[HSE06] RbCa2Sb3O10 (P4/mmm): atomic volume = 14.2 A^3/atom
[r2SCAN] Al4Si9P3 (P-4m2): calculated E_gap = 0.00 eV
[r2SCAN] LiMgTcSi (P4/nmm): calculated E_gap = 0.00 eV
[PBEsol] tetragonal Hf₂Re (I4/mmm, no. 139): magnetic moment per atom = 0.00 μB/atom
[HSE06] orthorhombic PrO(NO₃) (Pcca, no. 54) (remark: 4f levels left out): calculated lowest direct bandgap = 4.48 eV
[r2SCAN] cubic TiRhPdGa (F4̄3m, no. 216): atomic volume = 14.5 A^3/atom
[r2SCAN+rVV10] tetragonal Li₂CuVO₄ (I4̄2m, no. 121): atomic volume = 10.6 A^3/atom
[r2SCAN, of the electrons alone, at long wavelengths] rhombohedral CaGeTe₂ (R3̄m, no. 166): n = 3.450, optical anisotropy Δn = 0.471